Crystal, Symmetry, experiment, Theory, Static permittivity
PbB2O4, Pbcn, PbB2O4 (amorphous): static permittivity 17.7 (glass), r2SCAN, 14.2